Computed values

| crystal | space group | theory | net magnetic moment μ [Bohr magnetons per atom] |
|---|---|---|---|
| Cl5 Cs2 F1 Tc1 | I4mm | r2SCAN+rVV10 | 0.00 |
| Mg1 Mn6 O24 P6 | P1 | r2SCAN+U | 0.00 |
| C26H22Cu3N8O10 | P-1 | r2SCAN+rVV10 | 0.01 |
| B3 La5 O13 | P63/m | r2SCAN | 0.10 |
| CsPbPuCl6 | P1 | r2SCAN+rVV10 | 0.56 |
| O4 Sr2 U1 | Pbam | r2SCAN+U | 0.00 |
| α-copper(II) orthovanadate | P-1 | r2SCAN | 0.00 |
| SrAl(PO4)2 | P-3m1 | r2SCAN | 0.08 |
| Cl7 Ir1 K3 | Cm | r2SCAN+rVV10 | 0.00 |
| Br4 Li1 Mn1 Rb1 | P21/m | r2SCAN+U+rVV10 | 0.00 |
| B2 F10 H1 Yb1 | P21/m | r2SCAN | 0.07 |
| Ba2 Cr1 S3 | Pnma | r2SCAN+rVV10 | 0.00 |
| Rb2 S6 U2 Zn1 | C2/m | r2SCAN+rVV10 | 0.36 |
| Pa1 Se4 Sr2 | Pbam | r2SCAN+rVV10 | 0.00 |
| Cu1 F8 K1 Pd2 | P-1 | r2SCAN | 0.00 |
| In1 Mn1 Sc2 | P4/mmm | r2SCAN | 0.76 |